Calculated properties

At the r2SCAN+rVV10 level, the (10-10) face of beta-Si3N4, initially unpassivated, after 2.3 N per square nanometer are each substituted with 3 Br (1.32 nm² supercell) (remark: a rebuilt layer, which a real surface needn't reach; from a provisional projection) shows an initial mean ICOHP of intact Si–N backbonds, surface Si later bonded to 1 added Br of -8.25 eV and a ⟨ICOHP⟩ of intact Si–N backbonds, after modification, surface Si with 1 added Br of -8.07 eV.